DFT results

Calculations on V6MnGa5 (Cmmm) with r2SCAN yield a vanadium 3d density of states at the Fermi energy per eV per vanadium atom of 0.46, a manganese 3d density of states at the Fermi energy per eV per manganese atom of 0.51, a gallium 4s density of states at the Fermi energy per eV per gallium atom of 0.010 and a gallium 4p density of states at the Fermi energy per eV per gallium atom of 0.096.